DFT results

According to WC, hexagonal Mg3BN3 (P6_3/m) has a hole mass (harmonic mean over directions) of 1.934 m_e.
According to DFT-HSE06, the (010) surface of Mg3In2Ga (Cmmm) (13.6 Å film) has a work function of 3.9 eV.
According to DFT-HSE06, rhombohedral Pb4S2SeTe (R-3m) has a volume of 29 Å³/atom.
At the HSEsol level, a thin (100)-oriented layer of BaGaAlTe4 (barium gallium aluminum telluride) (with a thickness of about 8 Å, orientation given in the ordered crystal's own axes) shows an electron affinity of 3.6 eV.
At the DFT-HSE06 level, a thin (001)-oriented layer of Zr-In compound ZrIn2 (film thickness ~14 Å) shows a theoretical band gap of 0.0 eV.
According to DFT (LDA), a substitutional Al impurity at the Ni site in orthorhombic KNi2Sb2P2 (Immm) (doped with 25% aluminum) has a density of states within about 0.4 eV of the Fermi level of 0.376 states/eV per atom.
At the r2SCAN+rVV10 level, a neutral vacant Se site in monoclinic FeSeO3F (P2_1/c) (periodic cell with 48 atoms) (remark: not the ground state) shows a theoretical widest gap near the Fermi level of 0.674 eV and a theoretical gap between filled and empty levels of 0.487 eV.
At the DFT-r2SCAN level, the (001) surface plane of orthorhombic NbRuP (niobium ruthenium phosphide) (Pnma) (slab thickness = 3.6 Å) shows a density of states within about 0.2 eV of the Fermi level of 0.975 states/eV per atom.
According to TASK, V substituting for Te in Na2SiTeO6 (R3) (1 in 4) has a net spin moment of the cell of 0.995 μB and a largest spin moment on one atom of 0.173 μB.
According to DFT-r2SCAN, orthorhombic Cs4Mg2Pb2AsP3 (Fmm2) has a density of 4.813 g/cm³, a mean distance to the nearest neighbour of 3.116 Å, a lattice constant a of 9.784 Å, a lattice constant b of 10.18 Å, a lattice constant c of 16.11 Å and a mean distance from P to its 4 nearest neighbours of 2.804 Å.
At the N12 level, a thin (100)-oriented layer of Mg-Ru-Ga compound MgRuGa (around 10 Å in thickness, indices relative to the ordered structure's axes, outermost Ga exchanged for In) shows a work function of 3.8 eV.
According to PBEsol+U, a neutral O vacancy in UV2O6 (P-31m) (27-atom cell) (remark: doubtful) has a density of states within about 0.4 eV of the Fermi level of 0.472 states/eV per atom and a spin polarisation near the Fermi level of 88.52 %.
According to DFT-HSE06, Ti2RuZn (P4/mmm) has a density of states within about 0.4 eV of the Fermi level of 0.314 states/eV per atom.
At the r2SCAN+SOC level, the (111) surface plane of cubic Sr-Ca-Ir compound Sr2Ca6Ir (Fm-3m) (slab thickness = 13.0 Å) (remark: doubtful: it includes the strain energy of another functional's geometry) shows a surface energy of 0.4 J/m2.
At the SCAN level, a substitutional P impurity at the Te site (next to 6 Ca) in trigonal SrCa2Te3 (strontium calcium telluride) (P-3m1) (doped with 16.7% phosphorus) (remark: doubtful: differences from other cells or methods may come from unequal k-meshes, smearings or other settings) shows a largest spin moment on one atom of 0.320 μB.
According to DFT-PBEsol, the (101) surface of Sm2BiO2 (I4/mmm) (11.3 Å film) (remark: doubtful) has a density of states within about 0.2 eV of the Fermi level of 3.227 states/eV per atom.